DFT results

Q: What does PET-OMat-S (machine-learned potential) give for Cs2MgPbP2 in P-4m2?
A: The single-crystal elastic constant C44 is 6.64 GPa and the Hill-averaged Poisson ratio is 0.347.

Q: What does HSE06 give for Sc4Ag2HgAl in R-3m (on the lattice of Sc4Ag2ZnAl) (remark: doubtful: differences from other cells or methods may come from unequal k-meshes, smearings or other settings)?
A: The single-crystal elastic constant C44 is 35.11 GPa.